Q: What does DFT-r2SCAN give for the Hf self-interstitial in baddeleyite-type HfO2 (total magnetization (μB): 1 for q = +3, 0 for q = +2) (remark: this method missed its lab check)?
A: The (+3/+2) CTL above the VBM is 3.13 eV and the (+3/+2) CTL below the CBM is 1.46 eV.